Task: estimate the the study of a defect (r2SCAN, against HSE06's band edges) result for the Clᵢ defect in scheelite-type barium molybdate(VI).
Answer: defect formation energy at mid-gap under the most favorable growth conditions 2.29 eV and formation energy of the interstitial with the Fermi level at midgap, referenced to the pure element 1.09 eV

Task: estimate the HSE06 result for Hg2CdI6 (C2/c).
Answer: computed Eg (direct) 2.60 eV

Task: estimate the DD-r2SCANH with spin-orbit coupling result for Ba5SnMo4O18 (C2).
Answer: computed bandgap energy 4.55 eV

Q: What does r2SCAN give for Fe₃InSn₂ intermetallic (P6/mmm)?
A: The B0 is 98 GPa.

Task: estimate the HSE06 result for potassium zinc tin selenide (K₂ZnSnSe₄) (I4̄2m).
Answer: net spin moment 0.00 Bohr magnetons per atom

Q: What does r2SCAN give for magnesium zinc oxide (MgZn₇O₈) (P3m1)?
A: The B0 is 147 GPa.

Q: What does r2SCAN give for MoZn3 (Pm-3m)?
A: The net spin moment is 0.00 Bohr magnetons per atom.

Task: estimate the r2SCAN result for niobium indium carbide (Nb₄InC₂) (Cmcm).
Answer: ΔHf -0.40 eV per atom

Task: estimate the r2SCAN+U result for cesium manganese fluoride (Cs₂MnF₅) (P4/mmm).
Answer: atomic volume 21.7 Å³/atom

Q: What does r2SCAN+rVV10 give for barium gallium aluminum sulfide (BaGaAlS₄) (P4/nbm)?
A: The ΔHf is -1.56 eV per atom.

Task: estimate the HSE06 result for yttrium indium selenide (YInSe₃) (R3m).
Answer: ΔHf -1.38 eV per atom

Q: What does r2SCAN+rVV10 give for digallium pentatelluride (C2/m)?
A: The B0 is 21 GPa.